DFT results

Ca2RhPd3Ge4 [P-4m2] / PBEsol / density of electronic states g(E) within roughly 0.4 eV on either side of the Fermi level 0.448 states/eV per atom
monoclinic Cr5Te6Se2 [C2/m], neutral Te on the Cr site (Te_Cr) (next to 2 Se and 4 Te), 26-atom supercell / r2SCAN+SOC / density of electronic states g(E) within roughly 0.4 eV on either side of the Fermi level 0.259 states/eV per atom / net spin magnetization integrated over the cell 26.55 μ_B / maximum site-projected spin moment 3.357 μ_B / largest single-atom μ_orb (magnitude) 0.033 μ_B
hexagonal CrRu3 [P-6m2] / r2SCAN+rVV10 / density of electronic states g(E) within roughly 0.4 eV on either side of the Fermi level 0.996 states/eV per atom
triclinic Ag2Te2S [P-1], Se incorporated on the Te sublattice (Se_Te) (next to 3 Ag and 1 Te), substituted fraction x = 1/12 / optPBE-vdW / density of electronic states g(E) within roughly 0.4 eV on either side of the Fermi level 0.398 states/eV per atom
NbRhPtPd [I-4m2], Ir substituting for Rh, 20% Ir / r2SCAN / density of electronic states g(E) within roughly 0.4 eV on either side of the Fermi level 0.622 states/eV per atom
orthorhombic MgPtAl [Pnma], neutral Pt vacancy (V_Pt), 24-atom supercell / r2SCAN / density of electronic states g(E) within roughly 0.4 eV on either side of the Fermi level 0.330 states/eV per atom
rhombohedral MnIn2SnO6 [R-3], neutral F interstitial defect (F_i), 30-atom supercell / r2SCAN (remark: not the ground state) / density of electronic states g(E) within roughly 0.4 eV on either side of the Fermi level 0.071 states/eV per atom / spin polarisation of the electronic states near the Fermi level 98.72 % / net spin magnetization integrated over the cell 14 μ_B / maximum site-projected spin moment 4.364 μ_B
tetragonal SrY3Zn4 [P4/mmm], neutral Sr vacancy (V_Sr), 32-atom supercell / PBEsol / density of electronic states g(E) within roughly 0.4 eV on either side of the Fermi level 0.828 states/eV per atom
orthorhombic Pt5In2Ga [Pbam] / LDA / density of electronic states g(E) within roughly 0.4 eV on either side of the Fermi level 0.321 states/eV per atom
hexagonal Nb2Fe3Si [P63/mmc], Mn incorporated on the Fe sublattice (Mn_Fe), substituted fraction x = 1/18 / PBEsol (remark: doubtful) / density of electronic states g(E) within roughly 0.4 eV on either side of the Fermi level 0.999 states/eV per atom / spin polarisation of the electronic states near the Fermi level -2.11 % / net spin magnetization integrated over the cell 0.247 μ_B / maximum site-projected spin moment 1.507 μ_B
Ti2Nb2Mo2CoCu [P-4m2] / PBEsol+SOC / density of electronic states g(E) within roughly 0.4 eV on either side of the Fermi level 0.876 states/eV per atom / maximum site-projected spin moment 0.434 μ_B / largest single-atom μ_orb (magnitude) 0.028 μ_B
tetragonal Nb14MoIn [P4/mmm], neutral H interstitial defect (H_i), 32-atom supercell / SOGGA11 / density of electronic states g(E) within roughly 0.4 eV on either side of the Fermi level 1.035 states/eV per atom
tetragonal Sr2Ir2GaSi [P4mm], neutral Ir vacancy (V_Ir), 24-atom supercell / r2SCAN / density of electronic states g(E) within roughly 0.4 eV on either side of the Fermi level 0.484 states/eV per atom
rhombohedral ordered Ta0.5Nb0.5C [R3m], neutral Nb vacancy (V_Nb), 28-atom supercell / PBEsol / density of electronic states g(E) within roughly 0.4 eV on either side of the Fermi level 0.268 states/eV per atom
monoclinic La2Zn2Al3 [P21/m], neutral Al vacancy (V_Al) (9-fold site), 28-atom supercell / LDA / density of electronic states g(E) within roughly 0.4 eV on either side of the Fermi level 0.614 states/eV per atom
orthorhombic ScPdAg [Cmcm], neutral Ag on the Pd site (Ag_Pd), 36-atom supercell / HSE06 / density of electronic states g(E) within roughly 0.4 eV on either side of the Fermi level 0.376 states/eV per atom
tetragonal MnInSn [P4/mbm] / r2SCAN / density of electronic states g(E) within roughly 0.4 eV on either side of the Fermi level 0.572 states/eV per atom / spin polarisation of the electronic states near the Fermi level -32.04 % / maximum site-projected spin moment 3.026 μ_B
CrB-type niobium monoboride, Ga incorporated on the B sublattice (Ga_B), substituted fraction x = 1/14 / r2SCAN+SOC / density of electronic states g(E) within roughly 0.4 eV on either side of the Fermi level 0.236 states/eV per atom
rhombohedral VHf2TaC4 [R-3m], Nb incorporated on the Hf sublattice (Nb_Hf), substituted fraction x = 1/8 / optB88-vdW / density of electronic states g(E) within roughly 0.4 eV on either side of the Fermi level 0.351 states/eV per atom
NbPdCu4 [F-43m], Mn substituting for Nb, 1 in 4 / r2SCAN / density of electronic states g(E) within roughly 0.4 eV on either side of the Fermi level 0.483 states/eV per atom / spin polarisation of the electronic states near the Fermi level -0.53 % / net spin magnetization integrated over the cell 4.276 μ_B / maximum site-projected spin moment 4.328 μ_B
Y4Ir4Ga [C2/m], neutral Ir vacancy (10-fold site), 27-atom cell / r2SCAN+SOC / density of electronic states g(E) within roughly 0.4 eV on either side of the Fermi level 0.572 states/eV per atom
hexagonal TaNi [P63/mmc] / PBEsol / density of electronic states g(E) within roughly 0.4 eV on either side of the Fermi level 1.088 states/eV per atom
La8PtAs3Te4 [R-3m] / r2SCAN+SOC / density of electronic states g(E) within roughly 0.4 eV on either side of the Fermi level 0.587 states/eV per atom
triclinic Zr2TiMoC4 [P-1], Si incorporated on the C sublattice (Si_C) (next to 2 Mo, 1 Ti and 3 Zr), substituted fraction x = 1/16 / r2SCAN / density of electronic states g(E) within roughly 0.4 eV on either side of the Fermi level 0.299 states/eV per atom
monoclinic La2Ir2Ni [C2/m] / PBEsol / density of electronic states g(E) within roughly 0.4 eV on either side of the Fermi level 0.664 states/eV per atom
hexagonal Sc4SnBiN2 [P-6m2], neutral Sc on the Bi site (Sc_Bi), 32-atom supercell / HSE06 / density of electronic states g(E) within roughly 0.4 eV on either side of the Fermi level 0.383 states/eV per atom
tetragonal Sc2RuBi [P4/mmm], Mn incorporated on the Sc sublattice (Mn_Sc), substituted fraction x = 1/16 / r2SCAN+rVV10 / density of electronic states g(E) within roughly 0.4 eV on either side of the Fermi level 0.328 states/eV per atom / spin polarisation of the electronic states near the Fermi level 2.65 % / net spin magnetization integrated over the cell 4.776 μ_B / maximum site-projected spin moment 4.242 μ_B
tetragonal MnNi2Zn [P4/mmm], neutral Mn vacancy (V_Mn), 32-atom supercell / r2SCAN / density of electronic states g(E) within roughly 0.4 eV on either side of the Fermi level 0.384 states/eV per atom / spin polarisation of the electronic states near the Fermi level -2.18 % / net spin magnetization integrated over the cell 34.03 μ_B / maximum site-projected spin moment 3.809 μ_B
tetragonal La5SnTe4 [I4/m], Lu incorporated on the La sublattice (Lu_La) (next to 1 Sn and 5 Te), substituted fraction x = 1/15 / HSE06 / density of electronic states g(E) within roughly 0.4 eV on either side of the Fermi level 0.432 states/eV per atom
monoclinic GeSnS2Te2 [C2/m] / BEEF-vdW / density of electronic states g(E) within roughly 0.4 eV on either side of the Fermi level 0.432 states/eV per atom
Ta3AlB8 [P6/mmm], Nb substituting for Ta (site 1 of 2), 1 in 12 / HSE12s / density of electronic states g(E) within roughly 0.4 eV on either side of the Fermi level 0.221 states/eV per atom
tetragonal TiW7 [P-4m2], Re incorporated on the W sublattice (Re_W) (site 2 of 3), substituted fraction x = 1/28 / PBEsol / density of electronic states g(E) within roughly 0.4 eV on either side of the Fermi level 0.613 states/eV per atom